First-principles data

According to r2SCAN+rVV10, the band of the rock of NH2 bonded to Ge (one mode per cell) at the reacting site after the step NH3(g) → NH2* + H* (at the two atoms of one dimer (bare Ge and bare Ge)) on otherwise H-covered Si(001)-2×1 (2.4 nm² cell) (remark: not checked against measurements; this method's intensities are noisy on Si and Ge, and weak ones by twofold or more; the product may have lower forms) has an IR intensity per cell with the field normal to the surface of 0.0 km/mol.
According to rev-vdW-DF2, the band of the O-H stretch of OH bonded to Hf and Si (one mode per cell) at the reacting site before the step Hf-O-H* + ZrCl4 → Hf-O-ZrCl3* + HCl (earlier: HfCl4 binds at O-H and loses Cl as HCl, then H2O replaces the grafted group's Cl with OH, releasing HCl (three times)) on hydroxylated α-cristobalite SiO2(101) (single silanols, 4.9 OH/nm²) (cell area 1.6 nm²) (remark: not checked against measurements) has an IR intensity per cell with the field normal to the surface of 13 km/mol.